Task: estimate the harmonic transition-state theory on rev-vdW-DF2 result for Al(CH<sub>3</sub>)<sub>3</sub>* → Al(CH<sub>3</sub>)<sub>2</sub>* + CH<sub>3</sub>* on Al/Sc-terminated Al<sub>3</sub>Sc(111) with 10.3 Sc/nm² preadsorbed (1.16 nm² cell) (remark: this method missed its lab check on clean surfaces' barriers; the barrier may be too high, as the path starts above the reactants' lowest state).
Answer: log10 of the reverse rate constant in s⁻¹ at 300 °C, per site at unit coverages 6.8

Q: What does harmonic transition-state theory on optB88-vdW//rev-vdW-DF2 give for bond cleavage in SiH<sub>3</sub>SiHSiH<sub>3</sub>* to yield SiH<sub>3</sub>SiH* and SiH<sub>3</sub>* on the Si-terminated TiSi(210) slab (bulk cell with b < c < a) (remark: the same calculation in rev-vdW-DF2 missed its lab check on barriers)?
A: The log10 of the reverse rate constant in s⁻¹ at 300 °C, per site at unit coverages is 10.1.